crystal & system & theory & remark & result \\
\hline
gas-phase dissociative ionization e⁻ + B(CH2tBu)Cl2 → BCl2 + CH2tBu⁺ (rearranged) + 2 e⁻ & - & PBE0-D3(BJ)//ωB97X-D3(BJ) & not checked against measurements & thermodynamic threshold energy at 0 K 10.67 eV \\
magnesia & copper interstitial defect, charge +1, no free-carrier scattering & r²SCAN + T-matrix and Boltzmann transport & this method missed its lab check on dopants that give free carriers; the defect's scattering is probably a little low; may not be converged in the phonon mesh; rough, as an atom is too loosely held to be harmonic & phononic thermal conductivity at 300 K with 1 × 10¹⁷ defects per cubic centimeter 53.7 W/m-K; 300 K lattice thermal conductivity at a defect density of 1E18 cm-3 53.2 W/m-K; κ_L at 300 K with 1 × 10¹⁹ defects/cm³ 49.3 W/m-K; lattice thermal conductivity at 300 K for a defect concentration of 1 × 10²⁰ cm⁻³ 33.5 W/m-K; lattice thermal conductivity κ_L (300 K, 1e21 defects/cm³) 12.1 W/m-K \\
gallium(III) arsenide & defect pair of a substitutional nitrogen impurity at the arsenic site and a hydrogen interstitial defect, charge +1, C3v symmetry & RPBE at r²SCAN's lattice & - & H-N bond distance at the defect in the 64-site cell with one k-point 1.031 Å \\
interstitial B at the Σ5(310)[001] STGB in CsCl-type RuAl & 1.18 solute atoms per nm² & PBEsol + Landauer transport & the same calculation in r2SCAN missed its lab check on pure metals' clean boundaries; may not be converged & segregation-induced change in GB specific resistance -0.34 fΩ m²; AR 1.90 fΩ m²; mean reflection coefficient for electrons 71.4 %; Landauer conductance divided by cross-sectional area 0.3753 ×10¹⁵ S/m² \\
gaseous B(CF3) & name: (trifluoromethyl)boron & ωB97M-V//ωB97X-D3(BJ) & - & ΔE for cation relaxation from the neutral equilibrium structure -0.24 eV; energy change of the anion on relaxation from the neutral geometry -0.20 eV \\
amorphous Ta2O5 with 4.7 OH per nm² & reaction [C2H3O2]* + Ru(tmm)(CO)3 → [C2H3O2]Ru(tmm)(CO)2* + CO (Ru(tmm)(CO)3 = tricarbonyl(trimethylenemethane)ruthenium) at a full inhibitor layer of acetic acid (bound by AcOH + OH* → C2H3O2* + H2O; 3.9 per nm²), less one molecule per cell,, 1.27 nm² cell, gas at 10 Pa & transition-state theory on rev-vdW-DF2//r²SCAN+rVV10 & not checked against measurements; from a constrained structure, not a true saddle; one patch of a glass that a learned potential made; the slab has a lower form; with estimated vibrations & Arrhenius parameter E_a for the rate constant from the adsorbed state at 250 °C 1.79 eV; log10 of the first-order rate constant for reaction of the adsorbed species, in s⁻¹, at 250 °C -4.5; log10 of the reverse rate constant in s⁻¹ at 250 °C 9.2; log10 of the reaction probability at 250 °C -13.5 \\
gas-phase dissociation Ru(CO)4(thf) → Ru(CO)3(thf) + CO & thf: tetrahydrofuran & ωB97M-V//ωB97X-D3(BJ) & not checked against measurements & bond dissociation energy at 0 K 1.05 eV \\
a-InGaZnO (In:Ga:Zn = 2:1:2) & O atom (bonded to 2 In and 2 Zn at 1.97 to 2.15 Å), defect-free, quenched sample 3 & LAK on r²SCAN geometries & such values missed their lab check; a learned potential made the glass & ¹⁷O quadrupolar coupling constant C_Q -1.54 MHz \\